DFT results

Zn₂IBr₅ (space group C2, No. 5); r2SCANh; average volume per atom 35.0 Å^3/atom
MoOsB4 (space group Pmma); DFT (r2SCAN); ρ 9.95 g/cc; formation energy ΔE_cp relative to the most competing phases -40 meV atom⁻¹; E_coh per atom 6.80 eV per atom; N(E_F) 0.17 per eV per atom
LaHTe (space group P6̄m2, No. 187), temperature: 900, bands: hse06, carriers: electrons, doping: 19; AMSET without the carriers' screening of phonons (r2SCAN's bands fitted to HSE06's, with spin-orbit coupling); electron mobility at 900 K (AMSET) 43 cm²/Vs; electron mobility μ_e at 900 K along the second-highest-mobility axis (AMSET) 54 cm²/Vs; relative contribution of polar optical phonons to electron scattering in the pure crystal at 900 K 98 %; electron POP scattering rate at 900 K (undoped crystal) 129.2 per ps; electron mobility at n = 10¹⁹ cm⁻³ and 900 K (AMSET) 37 cm²/Vs; electron conductivity σ_n at 900 K (10¹⁹ electrons/cm³, AMSET) 60 S/cm
TiCdAl38Sb40 (space group P-42m); r2SCAN+rVV10; ρ 4.28 g/cc; formation energy ΔE_cp relative to the most competing phases 29 meV atom⁻¹; E_coh per atom 3.47 eV per atom; N(E_F) 0.08 per eV per atom
BeTiBO₄ (space group Aea2, No. 41); r2SCAN+U; net magnetization 0.00 μB/atom
Y2AlTeSeBr3Cl2 (space group C2); Meep, on r2SCAN with the gap of HSE06; WGP extinction ratio at 193 nm 52.3 dB; wire grid polarizer transmission (193 nm) 28 %
CaSi₂Se₂(011̄2) surface (space group P3̄m1, No. 164); r2SCAN+rVV10 (remark: perhaps lowered by a distortion); E_surf 0.89 J m⁻²
CoZnGa₂ (space group P4₂/mnm, No. 136); DFT (r2SCAN); net magnetization 0.00 μB/atom
NiO2 (space group Fd-3m), temperature: 300, grain: 50; Boltzmann equation in PET-MAD, on a structure that the potential relaxed and DFT didn't; average lattice thermal conductivity at 300 K for a grain size of 50 nm (BTE, machine-learning potential) 22.94 W/m-K
In2Se3 (space group P-3m1); r2SCAN+rVV10; heat of formation -0.65 eV per atom; vs observed: In2Se3 (phase not stated): formation enthalpy = -82.2 kcal/mol (298 K, combustion calorimetry)
Sr₃PbHf₄Ge₄O₂₀ (space group P2, No. 3); DFT (r2SCAN); ρ 6.63 g/cc; formation energy ΔE_cp relative to the most competing phases 2 meV atom⁻¹; E_coh per atom 6.19 eV per atom
FeF3 (space group Fd-3m); r2SCAN+U; max. atomic moment 4.10 μB; μ_0M_s 0.00 T; energy of the lowest non-ferromagnetic order relative to the ferromagnetic state -84 meV per magnetic atom; vs observed: ordered moment = 3.32 μB (pyrochlore, for Fe, neutron diffraction); FeF3 (R-3c): saturation magnetisation = 0.00402 T (300 K, weak ferromagnetic moment)
Si₂C₅ (space group Pna2₁, No. 33); DFT (r2SCAN); largest squared coupling factor of the longitudinal thickness mode 6.2 %; piezoelectric charge coefficient d_33 along the direction of its maximum 11.8 pC/N; piezoelectric coefficient e_33 along the direction of its maximum 1.37 C m⁻²; max. clamped-film piezoelectric constant e31,f 1.28 C m⁻²; piezoelectric voltage coefficient g_33 along the direction of its maximum 64.0 mV m/N; highest thin-film figure of merit for energy harvesting (e31,f²/ε) 7.6 GPa
HgP4 (space group R-3m); HSE06+D3; net magnetization 0.00 μB/atom
ScCuBe4 (space group Cmmm), (201) surface; DFT (PBEsol); work function Φ 4.29 eV
Au₃Sn₂Sb (space group P6₃/mmc, No. 194), start: r²SCAN; G0W0 from r2SCAN; G0W0 electron lifetime at 2 eV 10.5 fs; electron IMFP at 2 eV (G0W0) 11.5 nm; quasihole lifetime at 2 eV from one-shot GW 10.5 fs; hot-hole inelastic mean free path λ_h at 2 eV from one-shot GW 8.7 nm; electron IMFP at 5 eV (G0W0) 1.5 nm